YAu2Ge2 [I4/mmm]
functional: r²SCAN
ρλ product along the least favorable axis: 18.9 ×10⁻¹⁶ Ω m²

Au₃La₂SnZn₄ [P-4m2, tetragonal]
functional: r²SCAN
nearest-neighbour Au–Zn distance: 2.52 angstrom
nearest-neighbour Zn–Sn distance: 2.69 angstrom
nearest-neighbour La–Au distance: 3.35 angstrom

Mg₈PdSn₂ [Immm, orthorhombic]
functional: r²SCAN
nearest-neighbour Mg–Pd distance: 2.60 angstrom
nearest-neighbour Mg–Sn distance: 3.01 angstrom
shortest Mg–Mg distance: 3.02 angstrom

Be₂CrF₈K [R-3, rhombohedral]
functional: r²SCAN+U
hole effective mass in the ab plane: 46 m_e

Pd₃Zn₂Zr₃ [P6₃/mcm, hexagonal]
functional: r²SCAN
ΔH_f: -0.6 eV per atom

ScZrPt6 [P4/mmm]
functional: r²SCAN
average atomic basin volume of scandium from Bader analysis: 9.2 Å3
average atomic basin volume of zirconium from Bader analysis: 11.3 Å3
average atomic basin volume of platinum from Bader analysis: 17.9 Å3

Pd2Cu2As [C2/c]
functional: r²SCAN
ħω_p (intraband, unscreened): 4.50 eV
smallest principal value of unscreened ħω_p: 3.67 eV
energy of the lowest plasmon mode: 14.66 eV
plasmonic figure of merit −ε′/ε″ at 633 nm: 0.22
percentage of solar radiation absorbed by an opaque slab: 38 %
T_lum (film thickness 10 nm): 26 %

Se₃Sr₂Y [P-3m1, trigonal]
functional: r²SCAN+rVV10
real part of the relative permittivity at 633 nm: 1.1
imaginary part of the dielectric constant at a wavelength of 633 nm: 0.88